{"compound": "rhombohedral trithorium tetranitride", "space_group": "R-3m", "method": "the study of doping limits (r2SCAN, against HSE06's band edges)", "n-type doping limit below the conduction-band bottom [eV]": -0.13, "p-type doping limit above the valence-band top [eV]": 0.75}
{"compound": "defect chalcopyrite cadmium indium selenide", "method": "the study of doping limits (r2SCAN+rVV10, against HSE06's band edges)", "n-type doping limit below the conduction-band bottom [eV]": -0.26, "p-type doping limit above the valence-band top [eV]": 0.81}
{"compound": "hexagonal InAlO3", "space_group": "P6_3/mmc", "method": "the study of doping limits (r2SCAN, against HSE06's band edges)", "n-type doping limit below the conduction-band bottom [eV]": -0.65, "p-type doping limit above the valence-band top [eV]": 0.76}
{"compound": "pyrochlore lutetium stannate", "method": "the study of doping limits (r2SCAN, against HSE06's band edges)", "n-type doping limit below the conduction-band bottom [eV]": 0.44, "p-type doping limit above the valence-band top [eV]": 1.14}
{"compound": "chalcopyrite MgSiP2", "space_group": "I-42d", "method": "the study of doping limits (r2SCAN, against HSE06's band edges)", "n-type doping limit below the conduction-band bottom [eV]": -0.44, "p-type doping limit above the valence-band top [eV]": 0.30}
{"compound": "spinel cadmium aluminum oxide", "method": "the study of doping limits (r2SCAN, against HSE06's band edges)", "n-type doping limit below the conduction-band bottom [eV]": 0.84, "p-type doping limit above the valence-band top [eV]": 2.37}
{"compound": "orthorhombic Ba2Sc2O5", "space_group": "Pbam", "method": "the study of doping limits (r2SCAN, against HSE06's band edges)", "n-type doping limit below the conduction-band bottom [eV]": 0.40, "p-type doping limit above the valence-band top [eV]": 0.57}
{"compound": "monoclinic AuP2", "space_group": "P2_1/c", "method": "the study of doping limits (r2SCAN, against HSE06's band edges)", "n-type doping limit below the conduction-band bottom [eV]": 0.43, "p-type doping limit above the valence-band top [eV]": -1.15, "lower doping limit [eV]": -1.15}
{"compound": "emplectite (BiCuS2)", "method": "the study of doping limits (r2SCAN+rVV10, against HSE06's band edges)", "n-type doping limit below the conduction-band bottom [eV]": 0.31, "p-type doping limit above the valence-band top [eV]": 0.06}
{"compound": "tetragonal cadmium diarsenide", "space_group": "I4_122", "method": "the study of doping limits (r2SCAN, against HSE06's band edges)", "n-type doping limit below the conduction-band bottom [eV]": -0.43, "p-type doping limit above the valence-band top [eV]": 0.03}
{"compound": "zinc-blende Ge0.5Si0.5", "method": "the study of doping limits (r2SCAN, against HSE06's band edges)", "n-type doping limit below the conduction-band bottom [eV]": -0.68, "p-type doping limit above the valence-band top [eV]": -1.50, "lower doping limit [eV]": -1.50}
{"compound": "tetragonal ordered HgGe0.5Si0.5P2", "space_group": "I-4", "method": "the study of doping limits (r2SCAN+rVV10, against HSE06's band edges)", "n-type doping limit below the conduction-band bottom [eV]": 0.23, "p-type doping limit above the valence-band top [eV]": 0.17, "lower doping limit [eV]": 0.17}
{"compound": "TlBiS2", "space_group": "R-3m", "method": "the study of doping limits (r2SCAN+rVV10, against HSE06's band edges)", "n-type doping limit below the conduction-band bottom [eV]": -0.20, "p-type doping limit above the valence-band top [eV]": -0.18}
{"compound": "orthorhombic Ca2PtO4", "space_group": "Cmmm", "method": "the study of doping limits (r2SCAN, against HSE06's band edges)", "n-type doping limit below the conduction-band bottom [eV]": 0.56, "p-type doping limit above the valence-band top [eV]": 0.54}
{"compound": "monoclinic TlIn5S7", "space_group": "P2_1/m", "method": "the study of doping limits (r2SCAN, against HSE06's band edges)", "n-type doping limit below the conduction-band bottom [eV]": 0.06}
{"compound": "MgZn2S3", "space_group": "Cmc21", "method": "the study of doping limits (r2SCAN, against HSE06's band edges)", "n-type doping limit below the conduction-band bottom [eV]": 0.28, "p-type doping limit above the valence-band top [eV]": -0.02, "higher doping limit [eV]": 0.28}